First-principles data

Formula & Space group & Method & Result \\
\hline
C$_{14}$H$_8$Br$_2$ & No. 15 & r2SCAN with spin–orbit coupling & valence spin splitting 0.00 meV; valence spin splitting coefficient α 0.00 eV Å; conduction spin splitting 0.00 meV; conduction spin splitting coefficient α 0.00 eV Å \\
Li$_7$CoN$_4$ & No. 137 & r2SCAN with spin–orbit coupling & valence spin splitting 0.00 meV; valence spin splitting coefficient α 0.00 eV Å; conduction spin splitting 0.00 meV; conduction spin splitting coefficient α 0.00 eV Å \\
BaAg2SiTe2S2 & C2 & r2SCAN with spin–orbit coupling & valence spin splitting 0.00 meV; valence spin splitting coefficient α 0.18 eV Å; conduction spin splitting 0.00 meV; conduction spin splitting coefficient α 0.13 eV Å \\
Ca$_2$Cu$_2$HfS$_5$ & No. 12 & r2SCAN with spin–orbit coupling & valence spin splitting 0.00 meV; valence spin splitting coefficient α 0.00 eV Å; conduction spin splitting 0.00 meV; conduction spin splitting coefficient α 0.00 eV Å \\
Ag$_{10}$Si$_4$O$_{13}$ & No. 2 & r2SCAN with spin–orbit coupling & valence spin splitting 0.00 meV; valence spin splitting coefficient α 0.00 eV Å; conduction spin splitting 0.00 meV; conduction spin splitting coefficient α 0.00 eV Å \\
BaSrAs2 & P-62m & r2SCAN with spin–orbit coupling & valence spin splitting 0.00 meV; valence spin splitting coefficient α 0.08 eV Å; conduction spin splitting 0.00 meV \\
Pb$_4$RhSb$_3$O$_{13}$ & No. 160 & r2SCAN with spin–orbit coupling & valence spin splitting 0.00 meV; conduction spin splitting 0.00 meV; conduction spin splitting coefficient α 0.05 eV Å \\
BaSn$_2$Te$_3$ & No. 15 & r2SCAN with spin–orbit coupling & valence spin splitting 0.00 meV; valence spin splitting coefficient α 0.00 eV Å; conduction spin splitting 0.00 meV; conduction spin splitting coefficient α 0.00 eV Å \\
Ag$_2$HgF$_8$ & No. 124 & r2SCAN with spin–orbit coupling & valence spin splitting 0.00 meV; valence spin splitting coefficient α 0.00 eV Å; conduction spin splitting 0.00 meV; conduction spin splitting coefficient α 0.00 eV Å \\
BaCuSbSe3 & Pbam & r2SCAN with spin–orbit coupling & valence spin splitting 0.00 meV; valence spin splitting coefficient α 0.00 eV Å; conduction spin splitting 0.00 meV; conduction spin splitting coefficient α 0.00 eV Å \\
LiCaMoO4Cl & P21/m & r2SCAN with spin–orbit coupling & valence spin splitting 0.00 meV; valence spin splitting coefficient α 0.00 eV Å; conduction spin splitting 0.00 meV; conduction spin splitting coefficient α 0.00 eV Å \\
NH$_4$(HCl)$_4$Cl & No. 88 & r2SCAN with spin–orbit coupling & valence spin splitting 0.00 meV; valence spin splitting coefficient α 0.00 eV Å; conduction spin splitting 0.00 meV; conduction spin splitting coefficient α 0.00 eV Å \\